HfCp2Me2 adsorbed on α-cristobalite SiO2(101) with 4.9 single silanols per nm², coverage 0.61 per nm², intact; ωB97M-V//r²SCAN+rVV10 (remark: the same calculation in r2SCAN+rVV10 missed its lab check); adsorption energy (negative if bound) -0.92 eV